We ran r2SCAN+rVV10 on B solute at the Ru(0001)∥BLG coincidence-lattice interface (one solute atom per 0.82 nm², matched at 13:16 surface cells, rotated by 13.9°, graphene strained by -1% and -1%) (remark: not checked against measurements; an idealized interface, with no sites tried inside the graphene) and found that its min E$_{seg}$ vs. interstitial solute in bulk Ru (E$_{seg}$ < 0: segregation favored) is -0.75 eV.